DFT results

PET-OMat-S (machine-learned potential) gives MgYNi$_2$Bi$_2$ (P$\bar{3}$m1) a cell volume per atom of 20 Å^3/atom. r2SCAN predicts that Ba$_4$N$_3$F (Pm$\bar{3}$m) has a ΔE$_f$ of -1.0 eV atom⁻¹. LDA gives SrCaAg$_4$ (Cm) a mean density of states in a window of roughly ±0.4 eV centred on E$_F$ of 0.377 states/eV per atom and a CaAg$_2$–SrAg$_2$ mixing energy (Imma endmembers as reference) of 6.890 meV/atom. PBEsol predicts that GaAl3N4 (Amm2) (-1% biaxial strain in the (001) plane) has a cell volume per atom of 11 Å^3/atom. PET-OMAD-S (machine-learned potential) gives chalcopyrite AgAlSe$_2$ (I$\bar{4}$2d) (+1% axial strain in the [100] direction) an E(ε) − E(0) of 0.216 meV/atom and a uniaxial stress σ (positive in tension) of 0.300 GPa. r2SCAN gives TiNbAl$_6$ (C2/m) an electron-phonon coupling constant λ of 0.161 and an electron mean free path at 300 K of 13.88 nm. MACE-MPA-0 (machine-learned potential) predicts that LaRhP (I4$_1$md) (uniaxially strained by -2.4% along [110], zero transverse strain) has an E(ε) − E(0) of 5.946 meV/atom and a uniaxial stress σ (positive in tension) of -4.016 GPa. PBEsol gives AuAg2In (I4/mmm) a ΔE$_f$ of -0.1 eV atom⁻¹. N12 gives Ba$_2$SH$_2$ (I4/mmm) a ΔE$_f$ of -0.9 eV atom⁻¹. G0W0+BSE predicts that AgGaCl$_3$Br (P1) has an exciton binding energy (lowest direct state) of 1.142 eV, a lowest dipole-allowed exciton energy of 5.002 eV and a n at 589 nm including e–h interaction of 1.748. PBEsol predicts that CdIn$_2$GeO$_6$ (R$\bar{3}$) has a Θ$_D$ (elastic) of 437.0 K. HSE06 gives FeRu$_3$Ga$_{12}$ (Amm2) ((001) biaxial strain, ε$_∥$ = +3.6%, ε$_⊥$ = 0) a calculated minimum direct band gap of 1.135 eV, an E(ε) − E(0) of 35.77 meV/atom and a mean in-plane normal stress in the tension-positive convention of 8.587 GPa. PBEsol gives HfTiMoNi (F$\bar{4}$3m) a second-order elastic constant C$_{44}$ of 73.46 GPa, an orientationally averaged unscreened plasma frequency of 3.397 eV, a direction-averaged ρλ of 16.89 10⁻¹⁶ Ω m², a polycrystalline Poisson's ratio ν (Hill average) of 0.307, an aggregate compressional wave velocity V$_P$ of 5.198 km/s and a shear sound speed (polycrystalline) of 2.743 km/s. LDA gives AuSbO$_2$ (P2$_1$/m) an electron effective mass of 0.59 m_e. PET-MAD-S 1.6 (machine-learned potential) predicts that MgZnO$_2$ (P4/mmm) (+1.5% axial strain in the [110] direction) has a directionally averaged lattice thermal conductivity κ$_L$ at 300 K of 15.81 W m-1 K-1, a κ$_L$ (⊥ c, 300 K) of 17.31 W m-1 K-1, a κ$_L$ along the c axis at 300 K of 12.80 W m-1 K-1 and a Tr(κ$_L$)/3 at 300 K with zero isotopic mass variance of 16.19 W m-1 K-1. PBEsol gives Ce$_2$CuO$_4$ (Cmce) a cell volume per atom of 13 Å^3/atom.